Simulation summary

amorphous HfO$_2$ with 6.7 OH/nm², reaction O-H* + ZrCl4 → O-ZrCl3* + HCl at a full inhibitor layer of (dimethylamino)trimethylsilane (bound by SiMe3(NMe2) + H* → SiC3H9* + C2H7N; 2.5 per nm²), 1.19 nm² cell / HSE06-D3(BJ)//r²SCAN+rVV10 (remark: not checked against measurements; one patch of a glass that a learned potential made) / apparent barrier (transition state vs. separated reactants): -0.52 eV / E$_a$ from the adsorbed state: 0.96 eV / shift of the transition-state energy by the inhibitor, inhibited less uninhibited surface, each at its best site: 1.35 eV / ΔE, separated reactants → adsorbed products: -0.81 eV / ΔE, separated reactants → separated products: -0.60 eV